the reaction Ru(dmpd)2* + O* → Ru(dmpd)* + CH3C(CH2)CHC(CH2)(CH3)O* on Ru(10-15) precovered with 5.9 O per nm², 1.69 nm² cell, dmpd: 2,4-dimethylpentadienyl by rev-vdW-DF2 (remark: this method missed its lab check on clean surfaces' barriers; the layer rearranges into a higher form than its reference, and a lower one may exist; the search may have missed a lower arrangement of the layer; DFT didn't follow the whole path; it binds differently on the clean surface; the clean surface's cell may differ in width; the clean surface's value is doubtful) => change in apparent activation energy relative to the clean surface, both measured from the gas phase 1.36 eV